Calculations on the Va_Ga defect in zincblende GaP (charge -1, spin 1, about C3v symmetry, nucleus: Ga with 4 P at 2.34 to 2.37 Å, 2.34 Å from the atom with the most spin, mean of 3 alike) with DFT-HSE06 (remark: the isotropic part lacks core polarization) yield a principal ⁶⁹Ga hyperfine value (smallest in size) of -21.9 MHz, a principal ⁶⁹Ga hyperfine value (middle in size) of -23.9 MHz and a principal ⁶⁹Ga hyperfine value (largest in size) of -25.1 MHz.
With ωB97M(2)//PBE0-D3(BJ), we obtain for the gas-phase reaction InCl3(thf) → InCl3 + THF (thf: tetrahydrofuran) (remark: this method missed its lab check) a bond dissociation enthalpy at 298 K of 114.7 kJ/mol.
With transition-state theory on rev-vdW-DF2//r2SCAN+rVV10, we obtain for MoCl5 adsorbed on a full inhibitor layer of butanethiol (bound by BuSH → C4H9S* + ½ H2; 6.1 per nm²), less one molecule per cell, on clean copper (111) surface (1.48 nm² surface unit cell) (remark: not checked against measurements; each molecule is taken to wait as the bound ion; it binds more strongly between the inhibitors; the adsorbed precursor is ionized, so this holds only at about one per cell; with estimated vibrations) a Arrhenius activation energy of molecular desorption (400 °C) of 1.23 eV, a log10 of the rate constant of molecular desorption in s⁻¹ (250 °C) of 4.9, a log10 of the rate constant of molecular desorption in s⁻¹ (400 °C) of 7.6 and a log10 of the rate constant of molecular desorption in s⁻¹ (550 °C) of 9.3.
Calculations on the reaction NH2OH(g) + e⁻ → H2NO⁺(g) + H(g) + 2e⁻ (parent molecule: hydroxylamine) with CCSD(T)//ωB97X-D3(BJ) yield a thermochemical threshold energy at 0 K of 12.30 eV.
Calculations on randomly distributed Ru vacancies in RuAl (space group Pm-3m, #221) (defect-to-lattice-site ratio 2.8:100, corresponding to 6% of the ruthenium positions) with DFT-PBEsol yield a shortest distance from Ru to the nearest Ru of 2.92 Å, a shortest distance from Ru to the nearest Al of 2.54 Å and a shortest distance from Al to the nearest Al of 2.87 Å.
With ωB97M-V//r2SCAN+rVV10, we obtain for RuO4 adsorbed on amorphous Al2O3 with 7.2 OH per nm² (coverage 0.90 per nm², intact) (remark: not checked against measurements; one small patch, and a learned potential made the glass; the surface is metastable, as it has a lower form) an adsorption energy (negative if bound) of -0.80 eV.
With PBEsol ΔSCF on HSE06 geometries, we obtain for an Al atom (bonded to 6 O at 1.88 to 2.13 Å; 4.5 Å into the amorphous Al2O3 from the interface) in a stack of orthorhombic Hf0.5Zr0.5O2(100) slab supported on non-crystalline Al2O3 (remark: atoms' shifts narrowly missed their lab check; one small model of the interface; the alloy is an ordered stand-in; the frozen core made Al's shifts 12% off in test molecules) a core-level Al 2p binding-energy shift (relative to the mean line inside the amorphous Al2O3) of 0.48 eV, an initial-state part of the Al 2p shift (relative to the mean line inside the amorphous Al2O3) of 0.55 eV and a final-state (screening) part of the Al 2p shift (relative to the mean line inside the amorphous Al2O3) of -0.07 eV.
Calculations on an O atom (bonded to 1 In and 2 Ga; 2.74 Å from the defect) at an O vacancy (charge +2; the missing O was bonded to 2 Ga and 1 Zn; nearest metals Zn at 2.1 Å, Ga at 2.7 Å, Ga at 2.9 Å, Ga at 3.3 Å and Ga at 3.3 Å) in amorphous In-Ga-Zn oxide (In:Ga:Zn = 1:2:1) with HSE06 on r2SCAN geometries (remark: such values missed their lab check; a learned potential made the glass; includes a lasting rearrangement of the glass) yield a quadrupole coupling C_Q of ¹⁷O of 5.18 MHz.
Calculations on a free-standing (110) slab of monoclinic (P21/c) Hf0.5Zr0.5O2 with 8 cation layers (alternating planes of hafnium and zirconium, uptake of 2 H2O per 38 Å² cell on each face) with r2SCAN+rVV10 (remark: not checked against measurements) yield a surface stress along the cell's 5.27 Å edge (positive if tensile) of -0.44 N/m, a surface stress perpendicular to the cell's 5.27 Å edge (positive if tensile) of 0.77 N/m and a magnitude of the shear surface stress along the cell's 5.27 Å edge of 0.01 N/m.
With harmonic transition-state theory on r2SCAN+rVV10//rev-vdW-DF2, we obtain for RhF6* + Si* → RhF5* + SiF* on Rh(111) (remark: the same calculation in rev-vdW-DF2 missed its lab check on barriers; the energy of spin polarization is rev-vdW-DF2's; the slab's lower magnetic state isn't used) a log10 of the forward rate constant in s⁻¹ (200 °C, per site at unit coverages) of 12.6, a log10 of the forward rate constant in s⁻¹ (300 °C, per site at unit coverages) of 12.6, a log10 of the forward rate constant in s⁻¹ (400 °C, per site at unit coverages) of 12.6 and a log10 of the backward rate constant in s⁻¹ (300 °C, per site at unit coverages) of -16.7.
With detailed balance with unit sticking on RPBE//rev-vdW-DF2, we obtain for CH3NCH2/HfN(100) with mixed Hf/N termination (remark: the same calculation in rev-vdW-DF2 missed its lab check on binding energies; the program warned about an electronic state) a log10 of the desorption rate constant in s⁻¹ (200 °C) of 3.1, a log10 of the desorption rate constant in s⁻¹ (300 °C) of 5.5 and a log10 of the desorption rate constant in s⁻¹ (400 °C) of 7.2.
Calculations on the gas-phase dissociative ionization e⁻ + InMe3(NH3) → InMe2(NH3)⁺ + CH3 + 2 e⁻ with PBE0-D3(BJ)//ωB97X-D3(BJ) (remark: not checked against measurements) yield a thermochemical threshold energy at 0 K of 7.74 eV.
Calculations on a short-circuited W(110)/Hf0.5Zr0.5O2(001)/W(110) capacitor with a polar Pca2_1 film (bcc W strained to fit an ordered-alloy film of 8 cation layers, sharp interfaces, single domain, P defined relative to cubic fluorite, top-electrode interface with 100% Al substitution in the outermost cation layer and 1/2 O removed per substituent, poled toward the top electrode) with r2SCAN+rVV10 (remark: not checked against measurements) yield a shift of the top interface's electron barrier from the stoichiometric interface's of -0.44 eV.
With DFT (LDA), we obtain for TiO2 in the rutile structure with Ti partially replaced by In and P (1 and 1, respectively, in 8 formula units) (minimum-energy configuration among those examined, no residual stress, sp. gr. Cm, rutile parent-cell axes (a ≤ b)) (remark: not checked against measurements) a lattice constant a of 4.575 Å, a lattice constant b of 4.575 Å, a lattice constant c of 2.927 Å, a volume per formula unit of 30.61 Å³ and a largest deviation of a cell angle from 90° of 1.9 degrees.
With HSE06+rVV10 on r2SCAN+rVV10 geometries, we obtain for single rhenium atom on free-standing graphene with a divacancy whose 4 rim carbons each carry one H (remark: not checked against measurements; a trap on the path costs more to leave; the highest hop lies on one face, not in the crossing; assumes that the spin changes freely; leaving the opening costs more) a barrier to pass through the sheet from where it lands of 0.35 eV.
With r2SCAN with half a core hole, we obtain for an O atom (neighbours Zn at 1.93 Å (which has 4 O), In at 2.09 Å (4 O), In at 2.29 Å (5 O), Zn at 2.42 Å (5 O); 2.71 Å from the defect) at an O vacancy (charge +2; the missing O was bonded to 2 In and 1 Ga; nearest metals In at 2.2 Å, Ga at 2.7 Å, Zn at 2.7 Å, In at 2.7 Å and Zn at 3.0 Å) in amorphous In-Ga-Zn-O (In:Ga:Zn = 2:1:1) (broadened by 1 eV, energy scale aligned to the experimental peak of ZnO) (remark: such values missed their lab check; a learned potential made the glass) a peak energy of the O K-edge absorption (5th of 5 peaks) of 545.2 eV.